DFT results

| Crystal | System | Theory | Remark | EB(Au 4f7/2) (EF = 0, calibrated to one experimental line) [eV] | Au 4f7/2 core-level shift with respect to the substrate line [eV] |
|---|---|---|---|---|---|
| uncovered (111) face of gold | surface Au atom (bonded to 9 Au, and to Mo of the adsorbate; level with the adsorbate-free surface's top heavy atom; Au-Au 2.82 to 2.97 Å, Au-adsorbate Mo 3.12 Å) beside the adsorbed product of the step MoCl5 → MoCl4* + Cl*, coverage 0.86 per nm² | PBEsol ΔSCF on r²SCAN+rVV10 geometries | its lab check passed, but had no case like this; the real surface's full reconstruction is left out; the product may have lower forms | 83.72 | -0.22 |